DFT results

Formula	Case	Functional	Remark	log10 of the desorption rate constant in s⁻¹ at 200 °C	log10 of the desorption rate constant in s⁻¹ at 300 °C	log10 of the desorption rate constant in s⁻¹ at 400 °C
Ru(dmbd)(CO)3 adsorbed on Ru(10-15)	dmbd: 2,3-dimethylbutadiene	detailed balance with unit sticking on optB88-vdW//rev-vdW-DF2	the same calculation in rev-vdW-DF2 missed its lab check on binding energies	-20.0	-12.8	-7.8
cyclopentadiene adsorbed on Mo(111)	-	detailed balance with unit sticking on optB88-vdW//rev-vdW-DF2	the same calculation in rev-vdW-DF2 missed its lab check on binding energies	-5.7	-1.6	1.2
AlH2Cp adsorbed on Al/Ir-terminated IrAl(110)	-	detailed balance with unit sticking on rev-vdW-DF2	this method missed its lab check on binding energies; a bond is so stretched that an adsorbate may be little more than its pieces	-23.1	-15.7	-10.5
SiO adsorbed on W(110)	-	detailed balance with unit sticking on rev-vdW-DF2	this method missed its lab check on binding energies	-19.3	-13.1	-8.8
CH3C(CH2)OH adsorbed on CsCl-type RuSi(110) with Ru/Si termination	-	detailed balance with unit sticking on r²SCAN+rVV10//rev-vdW-DF2	the same calculation in rev-vdW-DF2 missed its lab check on binding energies	6.6	8.3	9.5
SiBr2Cl2* on the Si-terminated hexagonal MoSi2(10-11) surface	-	detailed balance with unit sticking on rev-vdW-DF2	this method missed its lab check on binding energies	12.3	13.0	13.5
RhCl3 adsorbed on Si-terminated MnP-type RhSi(011) (axes b < a < c)	-	detailed balance with unit sticking on r²SCAN+rVV10//rev-vdW-DF2	the same calculation in rev-vdW-DF2 missed its lab check on binding energies; some starts fell apart, so it may be short-lived	-33.8	-24.8	-18.5
ScI3 adsorbed on Al3Sc(111) exposing both Al and Sc atoms	-	detailed balance with unit sticking on rev-vdW-DF2	this method missed its lab check on binding energies	-19.7	-13.2	-8.7